VCr2MoN4 (Pmm2) | SevenNet-0 (machine-learned potential) | formation energy: -0.6 eV atom⁻¹
Cs3MgCl5 (I4/mcm) | DFT-PBE | formation energy: -2.0 eV atom⁻¹
cubic perovskite AlBiO3 (Pm-3m) | DFT-PBEsol | formation energy: -2.1 eV atom⁻¹
HfSi5N8 (Pm) | AM05 (remark: doubtful: it includes the strain energy of another functional's geometry) | formation energy: -1.2 eV atom⁻¹
PdRuSi2 (Pmc21) | DFT (r2SCAN) (remark: doubtful: it includes the strain energy of another functional's geometry) | formation energy: -0.6 eV atom⁻¹
TaWC (C2/m) | DFT (LDA) (remark: doubtful: it includes the strain energy of another functional's geometry) | formation energy: -0.4 eV atom⁻¹
ScInAlN3 (Imm2) | PET-OMat-S (machine-learned potential) | formation energy: -0.9 eV atom⁻¹
RuPtNi2Si4 (Pm) | DFT-PBEsol | formation energy: -0.6 eV atom⁻¹
CaMg (Imma) | PBE+D3(BJ) | formation energy: 0.0 eV atom⁻¹
Co3PdB2 (Fmm2), FM | DFT-PBE (remark: doubtful: it includes the strain energy of another functional's geometry) | formation energy: -0.1 eV atom⁻¹
Te4Se5 (P1), 89% unlike-species pairs, P1 ordering | DFT-PBE (remark: doubtful: it includes the strain energy of another functional's geometry) | formation energy: 0.0 eV atom⁻¹
K3NaLi4S4 (P-43m) | WC (remark: doubtful: it includes the strain energy of another functional's geometry) | formation energy: -1.0 eV atom⁻¹
CdZnSnO4 (Imma) | WC | formation energy: -1.4 eV atom⁻¹
Mo2SSeTe2 (P3m1) | PET-OMAD-S (machine-learned potential) (remark: doubtful: it includes the strain energy of another functional's geometry) | formation energy: -0.5 eV atom⁻¹
B4Sb2AsP (P-42m) | PBE+D3(BJ) (remark: doubtful: it includes the strain energy of another functional's geometry) | formation energy: 0.2 eV atom⁻¹
Cu2CdSiO4 (P-3m1) | DFT-PBEsol | formation energy: -0.9 eV atom⁻¹